Computed values

Q: What does PBE+D4 give for a (10-10) slab of 6H-ZnS (thickness t = 4.4 Å)?
A: The electron affinity is 4.10 eV.
As measured, ZnS (zincblende, F-43m) has an electron affinity of 3.9 eV.

Task: estimate the rSCAN result for a (110) slab of zincblende HgSe in F-43m, cubic (thickness t = 4.3 Å).
Answer: electron affinity 4.23 eV

Q: What does DFT (PBE) give for a (100) slab of YLuV2O8 in I-4m2, tetragonal (thickness t = 3.6 Å)?
A: The electron affinity is 3.85 eV.

Task: estimate the DFT (PBE) result for a (11-20) slab of ordered Mg0.5Cd0.25Zn0.25O in P3m1, trigonal (thickness t = 6.6 Å).
Answer: electron affinity 3.92 eV

Q: What does optB88-vdW give for a sheet of ScSbSe2Te in R3m (3 layers) (remark: doubtful)?
A: The electron affinity is 6.45 eV.

Q: What does DFT (PBE) give for the (11-20) surface of ZrSiC2 in R3m (6.6 Å film)?
A: The electron affinity is 2.87 eV.

Q: What does HSE06@PBE give for an atomically thin sheet of In6Se3Te2S (remark: doubtful)?
A: The electron affinity is 3.79 eV.

Q: What does r2SCAN meta-GGA give for the (110) surface of MgO in Fm-3m (19.3 Å film)?
A: The electron affinity is 2.08 eV.
In experiments on MgO (Fm-3m), the electron affinity is 1 eV.

Q: What does HSE06@PBE give for a (10-10) slab of wurtzite AlAs (thickness t = 17.4 Å)?
A: The electron affinity is 3.52 eV.
In the lab, AlAs (F-43m) shows an electron affinity of 3.5 eV (300 K).

Task: estimate the DFT (PBEsol) result for a (001) slab of PtSnS in P213, cubic (thickness t = 9.2 Å).
Answer: electron affinity 4.58 eV

Task: estimate the HSE06@PBE result for the (110) surface of CsCl-type CsI in Pm-3m (16.5 Å film).
Answer: electron affinity 1.37 eV
Measurements on CsI (Pm-3m) find an electron affinity of 0.1 eV.

Q: What does HSE06@PBE give for a (110) slab of thortveitite-type Cd2As2O7 (thickness t = 16.4 Å)?
A: The electron affinity is 4.99 eV.